B3LYP predicts that HfSnS2Se2 (space group Cm, no. 8) (biaxially strained by +0.8% in the (001) plane) has a calculated band gap of 1.02 eV.
GGA-PBE predicts that SnHfSiO6 (space group P2221, no. 17) (P2221 ordered phase, 0% dissimilar pairs) has a density of 3.829 g/cm³, a mean distance to the nearest neighbour of 1.771 Å, a lattice constant a of 6.352 Å, a lattice constant b of 9.710 Å and a lattice constant c of 5.924 Å.
GGA-PBE gives Hf2Zr2C3N (space group R3m, no. 160) (under uniaxial strain of -0.75% in the [0001] direction) a density of states within about 0.2 eV of the Fermi level of 0.154 states/eV per atom, an energy relative to the unstrained cell of 0.937 meV/atom and a uniaxial stress, positive in tension of -3.137 GPa.
LAK predicts that CdZnW2O8 (space group P2, no. 3) (biaxially strained by -0.8% in the (100) plane) has a calculated band gap of 3.59 eV.
LAK gives Y2InGaO6 (space group R3, no. 146) (under 8 GPa) a calculated smallest direct gap of 3.905 eV.
SCAN predicts that Y6ScGaN8 (space group C2/m) has a calculated smallest direct gap of 1.084 eV.
MACE-MPA-0 (machine-learned potential) gives Sn2Pb4Se3Te3 (space group Cm, no. 8) a volume of 32.3 Å³/atom.
GGA-PBEsol gives RbLaS2 (space group R-3m, no. 166) (under uniaxial strain of -1.6% in the [0001] direction) (remark: without LO-TO splitting) a highest zone-center phonon of 239 cm-1.
Measurements on KCuCl3 (P21/c) find a formation enthalpy of -667 kJ/mol, or -1.38 eV/atom (single crystal, 298.15 K). LAK predicts that potassium copper trichloride (KCuCl3) (space group Pm-3m, no. 221) has a formation energy of -1.45 eV/atom.
r²SCAN predicts that Cu3S4 (space group Fd-3m, no. 227) has a formation energy of -0.10 eV/atom.
In the lab, GaN (2H, P63mc) shows a band gap of 3.39 eV (300 K). GGA-PBE gives gallium nitride (GaN) (space group P-6m2, no. 187) a calculated smallest direct gap of 1.515 eV.
GGA-PBE predicts that Mg3Zn5O8 (space group Imm2, no. 44) (biaxially strained by +0.75% in the (010) plane) has a longest distance from O to its first shell of neighbours of 2.063 Å and a strain normal to the (010) plane of -0.740 %.
LDA gives CdZnTe2 (space group R-3m, no. 166) a density of states within about 0.2 eV of the Fermi level of 0.469 states/eV per atom and a mean Fermi velocity of 5.915 10⁵ m/s.
SevenNet-0 (machine-learned potential) predicts that bismuth sodium titanate (NaBiTi2O6) (space group I-42m, no. 121) has a lowest optical phonon at the zone centre (negative if imaginary) of -162.0 cm⁻¹.
GGA-PBEsol predicts that MgMnTe2 (space group Cm) has a volume of 31.4 Å³/atom.
GGA-PBEsol gives AuAg2Pb2 (space group Aea2, no. 41) (constrained to the AuAg2In2 lattice) a calculated band gap of 0.00 eV.